crystal, symmetry, system, functional, remark, isotropic ²⁷Al hyperfine coupling a [MHz], axial ²⁷Al hyperfine coupling b (A∥ = a + 2b) [MHz]
w-aluminium nitride, -, "substitutional Mn impurity at the Al site, charge 0, spin 2, about C3v symmetry, nucleus: Al with 4 N at 1.86 to 1.90 Å, 3.13 Å from the atom with the most spin, mean of 6 alike", PBEsol on HSE06 geometries, the isotropic part lacks core polarization, 5.97, 0.69
α-aluminium oxide, R-3c, "substitutional Ru impurity at the Al site, charge -2, spin 1/2, about C1 symmetry, nucleus: Al with 6 O at 1.75 to 2.02 Å, 3.53 Å from the atom with the most spin", PBEsol on HSE06 geometries, this charge is never the stable one; the isotropic part lacks core polarization, 15.4, 0.73